Simulation summary

We ran r2SCAN+D3(BJ) on BaSn2O3 (C2/c) and found that its atomic volume is 20.5 Å^3/atom.
We ran HSE06 on Ti substituting for Hf in HfZrN2 (P-6m2) (1 in 9) and found that its density of states N(E) averaged over approximately E<sub>F</sub> ± 0.4 eV is 0.211 states/eV per atom.
We ran HSE12s on a freestanding sheet of ZrSnSe<sub>4</sub> (P2<sub>1</sub>/m) (2 layers) and found that its calculated band gap E<sub>g</sub> is 1.34 eV.
When Cl substituting for Se (site 2 of 2) in Y8GaSe4S3 (R-3m) (1 in 8) is calculated with r2SCAN, the a-axis length is 8.007 angstrom, the length of lattice vector c is 20.01 angstrom, the mean distance between the dopant and its 6 nearest neighbours is 3.012 angstrom and the lattice volume change on a per-atom basis is -0.253 %.
We ran HSE12s on Ag substituting for Au (4-fold site) in BaAu2GaSi (Cmme) (1 in 12) and found that its density of states N(E) averaged over approximately E<sub>F</sub> ± 0.4 eV is 0.422 states/eV per atom.
When a neutral Sb interstitial in GaAl3Sb4 (Amm2) (32-atom cell, from the pure elements) is calculated with AM05 (remark: doubtful: it includes the strain energy of another functional's geometry), the defect formation enthalpy ΔH<sub>f</sub> is 2.64 eV.
When a neutral antimony-site vacancy (VSb) (site 1 of 4) in In<sub>5</sub>Al<sub>2</sub>Sb<sub>7</sub> (Imm2) (28-atom cell, from the pure elements) is calculated with r2SCAN+SOC (remark: doubtful: it includes the strain energy of another functional's geometry), the defect formation enthalpy ΔH<sub>f</sub> is 2.87 eV.
We ran LDA on lead at the indium position (PbIn) in Mg<sub>2</sub>AuIn (P4/mmm) (1 in 8) (remark: doubtful: it includes the strain energy of another functional's geometry) and found that its ΔE<sub>sub</sub> is 0.17 eV.
We ran r2SCAN on a (100)-oriented NbW<sub>4</sub>Mo surface (Cmm2) (9.5 Å film) and found that its density of states N(E) averaged over approximately E<sub>F</sub> ± 0.2 eV is 0.758 states/eV per atom.
When a (010)-oriented honeycomb lithium iridate surface (8.4 Å film) is calculated with r2SCAN, the electron affinity (EA) is 5.29 eV.
We ran r2SCAN-L on NbFeP (Pnma) (remark: doubtful: it includes the strain energy of another functional's geometry) and found that its formation energy from the elements is -0.80 eV per atom.
We ran r2SCAN on a neutral zinc-site vacancy (VZn) in CdZnIn<sub>4</sub>O<sub>8</sub> (R3m) (56-atom cell) and found that its net μ<sub>spin</sub> per cell is 2 μB and its largest single-site spin moment (m<sub>max</sub>) is 0.141 μB.
When antifluorite magnesium germanide (Fm-3m) is calculated with PBEsol, the formation energy from the elements is -0.28 eV per atom. In experiments on Mg2Ge (Fm-3m), the formation enthalpy is -27.53 kcal/mol (298 K).
When neutral hydrogen in an interstitial position (H<sub>i</sub>) in HfTiGe<sub>2</sub>O<sub>8</sub> (Imm2) (24-atom cell) is calculated with r2SCAN (remark: doubtful), the calculated max. energy gap near E<sub>F</sub> is 2.304 eV.
We ran r2SCAN on a neutral potassium-site vacancy (VK) (site 2 of 2) in K<sub>2</sub>NaInBr<sub>4</sub> (P2/m) (32-atom cell) and found that its net μ<sub>spin</sub> per cell is 1 μB and its largest single-site spin moment (m<sub>max</sub>) is 0.095 μB.
We ran HSE06 on HfRuGa5 (P4/mmm) and found that its density of states N(E) averaged over approximately E<sub>F</sub> ± 0.4 eV is 0.287 states/eV per atom.
We ran HSE06 on a (0001) slab of NbCo<sub>3</sub> (about 14 Å thick, with Ir for the outermost Co) and found that its electron work function is 5.56 eV.
When calcium at the magnesium position (CaMg) in Rb<sub>2</sub>MgZn<sub>2</sub>Se<sub>4</sub> (C2/m) (1 in 4) is calculated with SG4, the calculated max. energy gap near E<sub>F</sub> is 1.855 eV and the calculated HOMO-LUMO gap is 1.855 eV.
We ran r2SCAN on SrCu<sub>2</sub>O<sub>3</sub> (P2/m) and found that its atomic volume is 13.3 Å^3/atom.
We ran PBEsol on VGeO<sub>4</sub> (I4<sub>1</sub>md) and found that its formation energy from the elements is -2.05 eV per atom.
When Rh<sub>2</sub>CoSn (I4/mmm) is calculated with PBEsol, the formation energy from the elements is -0.21 eV per atom.
When tin at the titanium position (SnTi) in Ti<sub>2</sub>Cl<sub>3</sub>I<sub>3</sub> (Amm2) (1 in 8) is calculated with rVV10, the density of states N(E) averaged over approximately E<sub>F</sub> ± 0.4 eV is 0.693 states/eV per atom, the spin polarization around the Fermi energy is 26.69 %, the net μ<sub>spin</sub> per cell is 1.994 μB and the largest single-site spin moment (m<sub>max</sub>) is 0.809 μB.
We ran PBEsol on SnGe<sub>5</sub>Te<sub>6</sub> (Pm) and found that its calculated max. energy gap near E<sub>F</sub> is 0.298 eV and its calculated HOMO-LUMO gap is 0.298 eV.
We ran r2SCAN on a (10-10)-oriented NbTi<sub>2</sub>C<sub>3</sub> surface (P-3m1) (13.3 Å film) and found that its electron work function is 4.04 eV.
When copper at the zinc position (CuZn) (site 1 of 2) in willemite-type zinc germanate (1 in 12) is calculated with optB88-vdW (remark: doubtful: it includes the strain energy of another functional's geometry), the ΔE<sub>sub</sub> is 2.77 eV.
We ran TM on a (010)-oriented LaTaN<sub>2</sub>O surface (P2<sub>1</sub>/m) (7.8 Å film) and found that its E<sub>vac</sub> − E<sub>VBM</sub> is 4.22 eV.
When Au2Ag (Pnma) is calculated with vdW-DF-C09, the formation energy from the elements is -0.05 eV per atom.
When Hf4Ti2Si3Ge (Amm2) is calculated with r2SCAN, the average distance from Ge to its 9 nearest neighbors is 2.724 angstrom.
We ran PBEsol on antimony at the calcium position (SbCa) in Ca<sub>2</sub>Ga<sub>2</sub>O<sub>5</sub> (Ima2) (1 in 8) and found that its calculated max. energy gap near E<sub>F</sub> is 2.086 eV and its calculated HOMO-LUMO gap is 0.000 eV.
When a (10-10)-oriented Sc<sub>6</sub>ZnBi<sub>2</sub> surface (P-62m) (20.2 Å film) is calculated with HSE06, the density of states N(E) averaged over approximately E<sub>F</sub> ± 0.2 eV is 0.871 states/eV per atom.
We ran HSE06 on a (11-20)-oriented Sc<sub>4</sub>HfAl<sub>2</sub> surface (R-3m) (9.6 Å film) (remark: doubtful: it includes the strain energy of another functional's geometry) and found that its E<sub>surf</sub> is 1.34 J/m2.
We ran PBEsol on a neutral ruthenium-on-scandium antisite (RuSc) in ScZrRu<sub>2</sub> (Fm-3m) (32-atom cell) (remark: doubtful: the average over energy may be far from the value at the Fermi level itself, and can even change the other way) and found that its density of states N(E) averaged over approximately E<sub>F</sub> ± 0.4 eV is 0.504 states/eV per atom.